Simulation summary

Crystal & Space group & System & Functional & Remark & Result \\
\hline
MoSe$_4$Sn & Cm & - & LDA & without LO-TO splitting & highest-frequency Γ mode without LO–TO splitting 273 cm-1 \\
Au$_2$CsO$_4$Rb & Amm2 & - & SevenNet-0 (machine-learned potential) & - & mean atomic volume 24.3 A^3/atom \\
S$_3$SeSn$_4$ & Cm & - & rVV10 & - & mean atomic volume 26.4 A^3/atom \\
N$_6$PVZn$_4$ & Cm & - & TASK & - & electron band mass 1.18 m₀ \\
Cl$_6$LuRb$_3$ & R-3 & - & SevenNet-0 (machine-learned potential) & - & lowest optical-branch frequency at the BZ center (negative for an imaginary mode) 30.01 cm-1 \\
BaMoO$_8$SrW & I-4 & - & LDA & doubtful: it includes the strain energy of another functional's geometry & heat of formation -2.92 eV/atom \\
SiYZn & I4$_1$md & - & HSE06 & - & heat of formation -0.69 eV/atom \\
AlAs$_2$B & P-4m2 & - & rMS-RPBEl & - & mean atomic volume 18.4 A^3/atom \\
CuHgNaSe$_4$Sn & I-4 & +1.2% biaxial strain in the (110) plane & vdW-DF-C09 & - & mean atomic volume 27.8 A^3/atom \\
CaScSe2 & R-3m & - & PBEsol & without LO-TO splitting & highest-frequency Γ mode without LO–TO splitting 246 cm-1 \\
InPd2Ga & Cmcm & - & r²SCAN & - & heat of formation -0.55 eV/atom \\
AuPtRuV & Pmmm & - & MACE-MPA-0 (machine-learned potential) & - & Hill-averaged shear modulus G$_H$ 109.0 GPa; VRH Young's modulus 283.0 GPa; Poisson's ratio from the Hill-averaged bulk and shear moduli 0.298; isotropic aggregate V$_P$ 5.013 km/s; v$_t$ (polycrystal) 2.689 km/s; Θ$_D$ (elastic) 362.7 K \\
S$_3$SeSnV & Pm & - & r²SCAN+D3(BJ) & - & lowest optical-branch frequency at the BZ center (negative for an imaginary mode) -124.7 cm-1 \\
Cd$_2$HgMgSe$_4$ & Pmm2 & - & PBEsol & - & theoretical smallest direct gap 0.457 eV \\
Y2ScAg & P4mm & - & PBEsol & - & lowest optical-branch frequency at the BZ center (negative for an imaginary mode) 86.80 cm-1; basal-plane resistivity due to electron-phonon scattering at 300 K 54.61 μΩ·cm; phonon-limited resistivity along the c axis at 300 K 130.6 μΩ·cm; λ$_{ep}$ 0.625; mean free path of electrons at 300 K 2.141 nm \\
NSc$_2$ & R-3m & - & LDA & - & density of states within about 0.2 eV of the Fermi energy 0.898 states/eV per atom \\
N$_6$W$_5$Zr & P-3m1 & - & PBEsol & - & mean atomic volume 10.3 A^3/atom \\
cubic perovskite BaNbO3 & Pm-3m & at 15 GPa & HSE06 & - & theoretical energy band gap 0.00 eV \\
Mo4AlSnC2 & P-6m2 & - & r²SCAN+SOC & - & theoretical energy band gap 0.00 eV \\
NbRu$_3$TaTi & P4mm & - & vdW-DF-C09 & doubtful: it includes the strain energy of another functional's geometry & heat of formation -0.43 eV/atom \\
Mo$_3$Nb$_2$Ti & P4/mmm & - & PBEsol & - & bulk resistivity × MFP, basal plane 5.458 10⁻¹⁶ Ω m²; c-axis resistivity scaling figure of merit (ρ$_{0λ}$) 6.559 10⁻¹⁶ Ω m²; Poisson's ratio from the Hill-averaged bulk and shear moduli 0.388; isotropic aggregate V$_P$ 5.591 km/s; v$_t$ (polycrystal) 2.392 km/s; Θ$_D$ (elastic) 319.6 K \\
PbS$_2$Se$_2$Sn$_3$ & C2/m & - & r²SCAN & - & mass per unit volume 6.168 g cm⁻³; mean nearest-neighbor separation 2.923 Å; length of lattice vector a 13.98 Å; lattice parameter b 4.209 Å; unit-cell parameter c 7.293 Å; lattice parameter β (conventional cell) 99.89 deg \\
MgSe$_2$Te$_2$Zn$_3$ & P3m1 & at 8 GPa & r²SCAN & - & lowest optical-branch frequency at the BZ center (negative for an imaginary mode) 13.98 cm-1 \\
Ba$_4$Cu & Pm-3m & - & LDA & - & density of states within about 0.2 eV of the Fermi energy 1.116 states/eV per atom \\
Mg$_2$SeTe & I-42d & - & PBEsol & - & lowest optical-branch frequency at the BZ center (negative for an imaginary mode) 58.58 cm-1; average lattice thermal conductivity at 300 K 7.242 W/m·K; phonon thermal conductivity perpendicular to the c-axis at 300 K 7.288 W/m·K; c-axis component of the lattice thermal conductivity tensor at 300 K 7.151 W/m·K; mean κ$_{lat}$ of the monoisotopic crystal at T = 300 K 7.480 W/m·K \\
GeSiSn$_2$ & P3m1 & +1.5% biaxial strain in the (11-20) plane & HSE06 & - & density of states within about 0.2 eV of the Fermi energy 0.130 states/eV per atom \\
Sr2ZnGa3 & Cm & - & PET-OMat-S (machine-learned potential) & - & Hill-averaged shear modulus G$_H$ 24.69 GPa; VRH Young's modulus 60.97 GPa; Poisson's ratio from the Hill-averaged bulk and shear moduli 0.235; isotropic aggregate V$_P$ 3.717 km/s; v$_t$ (polycrystal) 2.189 km/s; Θ$_D$ (elastic) 249.8 K \\
GeSi$_3$Sn$_2$ & I-4m2 & - & r²SCAN & - & length of lattice vector a 4.142 Å; unit-cell parameter c 17.60 Å; mass per unit volume 4.337 g cm⁻³; mean nearest-neighbor separation 2.518 Å; d$_{min}$(Sn–first shell) 2.576 Å; maximum first-shell bond length around tin 2.580 Å \\
AlCu$_2$Ga$_3$O$_8$ & R-3m & - & PBEsol & - & density of states within about 0.4 eV of the Fermi energy 0.481 states/eV per atom; DOS spin polarization near E$_F$ -69.03 %; largest local spin magnetic moment μ$_{spin}$ 0.618 μ_B \\
Lu2Ti2O7 & C2/m & -3% uniaxial strain along [001] & r²SCAN+SOC & - & mean atomic volume 14.0 A^3/atom \\
AgCuLa$_2$Si$_2$ & P-6m2 & - & HSE06 & - & incompressibility 81 GPa \\
pyrite-type N$_2$Si & - & -1.2% biaxial strain in the (001) plane & PBEsol & - & theoretical smallest direct gap 5.647 eV \\